Crystal, System, Functional, Remark, Result
C6H6* → CHCHCHCHCHCH* on Pt(111), -, optB88-vdW//rev-vdW-DF2, the same calculation in rev-vdW-DF2 missed its lab check, activation barrier from the adsorbed reactant 1.90 eV; energy of the transition state relative to the gas-phase reactant 0.07 eV
cleavage of Si2H6* into SiH3SiH2* + H* on a CoSi2(111) slab terminated by Si and pre-covered by 3.4 acac per nm², "1.49 nm² cell, acac: acetylacetonate", rev-vdW-DF2, "this method missed its lab check on clean surfaces' barriers; the layer has a lower arrangement that the search missed; the surface itself rearranges; the layer rearranges into a higher form than its reference, and a lower one may exist", activation barrier from the adsorbed reactant 0.99 eV; energy of the transition state relative to the gas-phase reactant 0.73 eV
the reaction CH3N(CH)CH2* → CH3NCH2* + CH* on Al-terminated NiAl(100), -, r2SCAN+rVV10//rev-vdW-DF2, the same calculation in rev-vdW-DF2 missed its lab check, activation barrier from the adsorbed reactant 1.22 eV
reaction HfCp2* → Hf(cyclo[CCHCHCHCH])(Cp)* + H* on Hf/N-terminated HfN(100), -, r2SCAN+rVV10//rev-vdW-DF2, the same calculation in rev-vdW-DF2 missed its lab check, activation barrier from the adsorbed reactant 0.79 eV
reaction NiCp(NO)* → Ni(Cp)* + NO* on Ni/Si-terminated NiSi(111) precovered with 2.6 Si per nm², in-plane cell area 1.16 nm², r2SCAN+rVV10//rev-vdW-DF2, the same calculation in rev-vdW-DF2 missed its lab check on clean surfaces' barriers; an adsorbed state may be short-lived, activation barrier from the adsorbed reactant 0.22 eV
the reaction RhO(CH2CHCHCH2)* → Rh(CH2CHCHCH2)* + O* on Rh(100), -, r2SCAN+rVV10//rev-vdW-DF2, the same calculation in rev-vdW-DF2 missed its lab check, activation barrier from the adsorbed reactant 0.22 eV
CN* → C* + N* on Ir(100), -, r2SCAN+rVV10//rev-vdW-DF2, the same calculation in rev-vdW-DF2 missed its lab check, activation barrier from the adsorbed reactant 1.62 eV
dissociation of adsorbed CH3CHCH2N(CH3)CH3 into CH3CHCHN(CH3)CH3* and H* on Al-terminated Ni2Al3(10-11), -, rev-vdW-DF2, this method missed its lab check, activation barrier from the adsorbed reactant 1.37 eV
the reaction Si2Cl6* → 2 SiCl3* on Si-terminated TaSi2(10-12) precovered with 11.8 Si per nm², 1.53 nm² cell, rev-vdW-DF2, this method missed its lab check on clean surfaces' barriers, "activation barrier from the adsorbed reactant 1.46 eV; energy of the transition state relative to the gas-phase reactant 0.78 eV; energy of the transition state less that on the clean surface, both relative to the gas 0.70 eV"
the reaction SiH3N(C(CH3)(NCH(CH3)2))(CH(CH3)2)* → SiH2N(C(CH3)(NCH(CH3)2))(CH(CH3)2)* + H* on Si-terminated NiSi2(111), -, rev-vdW-DF2, "this method missed its lab check; a lower, chelated state may have been missed", activation barrier from the adsorbed reactant 0.74 eV
reaction Ru(CH2CHCHCH2)(PhEt)* → Ru(cyclo[C(CHCH3)CHCHCHCHCH])(CH2CHCHCH2)* + H* on Ru(0001) precovered with 3.8 NH per nm², "1.59 nm² cell, PhEt: ethylbenzene", rev-vdW-DF2, this method missed its lab check on clean surfaces' barriers; a bond is so stretched that an adsorbate may be little more than its pieces, activation barrier from the adsorbed reactant 0.35 eV
surface reaction MoBr4(ad) → MoBr3(ad) + Br(ad) on the Si termination of tetragonal MoSi2(112) in the presence of preadsorbed Si (16.9 atoms per nm²), in-plane cell area 1.24 nm², rev-vdW-DF2, this method missed its lab check on clean surfaces' barriers; the surface itself rearranges; the layer rearranges into a lower form than its reference; an adsorbed state may be short-lived; the layer has a lower arrangement that the search missed; the saddle has no imaginary mode on a rigid slab; counts from the reactant's rearranged layer, activation barrier from the adsorbed reactant 0.21 eV
bond scission in Ta(NH2)Br5* to give TaBr5* and NH2* on the N-terminated ε-TaN(10-11) slab, -, optB88-vdW//rev-vdW-DF2, "the same calculation in rev-vdW-DF2 missed its lab check; the path may rise further; only an estimate, as no saddle converged; a reactant or product has no intact minimum; further bonds break past the saddle", activation barrier from the adsorbed reactant 0.42 eV
surface reaction TiBr4(a) → TiBr3(a) + Br(a) on the Al termination of Al3Ti(110) in the presence of 17.1 preadsorbed Al atoms per nm², in-plane cell area 1.4 nm², r2SCAN+rVV10//rev-vdW-DF2, the same calculation in rev-vdW-DF2 missed its lab check on clean surfaces' barriers; DFT didn't follow the whole path, activation barrier from the adsorbed reactant 0.07 eV; energy of the transition state relative to the gas-phase reactant -0.60 eV
the reaction Zr(N(CH3)2)(Cp)* → Zr(N(CH3)2)* + (Cp)* on Al-terminated D023-ZrAl3(110), -, r2SCAN+rVV10//rev-vdW-DF2, the same calculation in rev-vdW-DF2 missed its lab check, activation barrier from the adsorbed reactant 2.45 eV
the reaction Al(CH3CH(CH2)CH3)(dmap)* → Al(dmap)* + CH3CH(CH2)CH3* on Al/Cu-terminated θ-CuAl2(101), dmap: 1-dimethylamino-2-propoxide, rev-vdW-DF2, this method missed its lab check, activation barrier from the adsorbed reactant 0.91 eV